DFT results

r2SCAN run on Al2 Ga1 Ge2 Pt1 Sc3 [Amm2] finished: position of the reflectivity dip = 420 nm, R_min at the reflectivity dip = 47 %
r2SCAN run on ordered Mg0.5Zn0.5Au7 [P4/mmm] finished: position of the reflectivity dip = 490 nm, R_min at the reflectivity dip = 41 %
r2SCAN run on Ir1 Ni1 Rh1 Zr1 [Pmmm] finished: position of the reflectivity dip = 670 nm, R_min at the reflectivity dip = 48 %
r2SCAN run on C3 Hf4 Zn1 [P63/mmc] finished: position of the reflectivity dip = 550 nm, R_min at the reflectivity dip = 35 %
r2SCAN run on Pt2TiSn [Cmcm] finished: position of the reflectivity dip = 400 nm, R_min at the reflectivity dip = 49 %
r2SCAN run on Ti3Fe2Ni [P4/mmm] finished: position of the reflectivity dip = 500 nm, R_min at the reflectivity dip = 48 %
r2SCAN run on Ga3 Si1 Sr2 Zn4 [P-4m2] finished: position of the reflectivity dip = 600 nm, R_min at the reflectivity dip = 47 %
r2SCAN run on Ba1 In2 Sr1 Zn2 [P-3m1] finished: position of the reflectivity dip = 450 nm, R_min at the reflectivity dip = 41 %